Simulation summary

* Ta5Co [P2/m]: r2SCAN meta-GGA volume 17 Å^3/atom
* BeCdSn2Bi4 [I-4, No. 82]: DFT (PBEsol) electronic density of states near the Fermi level (within about 0.2 eV) 0.115 states/eV per atom